Task: estimate the HSE06-D3(BJ)//r2SCAN+rVV10 result for the etch step (*O)2SiF2 + Cl2(g) → (*O)SiClF2 + *OCl (Cl2 breaking the Si-O back bond; once the site has reacted with 1 HF) on α-cristobalite SiO2(101) with a surface fluorine density of 4.9 nm⁻² (simulation box with 1.63 nm² in-plane area) (remark: r2SCAN+rVV10 missed its lab check on barriers; a higher saddle may lie on the way; a lower path may exist).
Answer: activation barrier (from the adsorbed state) 2.99 eV, transition-state energy (relative to the separated reactants) 2.72 eV, reverse barrier 1.61 eV and overall barrier (largest rise from any state to a later one) 2.99 eV